| compound | symmetry | functional | result |
|---|---|---|---|
| RbAgAu<sub>2</sub>Se<sub>2</sub> | C2/m | HSE06 | average distance d<sub>avg</sub> from Ag to the 2 nearest atoms 2.540 Å; average distance d<sub>avg</sub> from Au to the 2 nearest atoms 2.446 Å |
| NaAgBi<sub>2</sub>W<sub>4</sub>O<sub>16</sub> | Cm | HSE06 | average distance d<sub>avg</sub> from Ag to the 2 nearest atoms 2.319 Å; average distance d<sub>avg</sub> from Na to the 2 nearest atoms 2.310 Å |
| Cr<sub>2</sub>Ag<sub>2</sub>SbS<sub>6</sub> | C2/m | r2SCAN | average distance d<sub>avg</sub> from Ag to the 2 nearest atoms 2.352 Å |
| RbKAgAs | P2<sub>1</sub>/m | PBEsol | average distance d<sub>avg</sub> from Ag to the 2 nearest atoms 2.520 Å |
| Cs2Na4CuAgO4 | Cmmm | HSE06 | average distance d<sub>avg</sub> from Ag to the 2 nearest atoms 2.012 Å |
| Rb<sub>2</sub>K<sub>2</sub>LiAgAs<sub>2</sub> | P-1 | PBEsol | average distance d<sub>avg</sub> from Ag to the 2 nearest atoms 2.509 Å |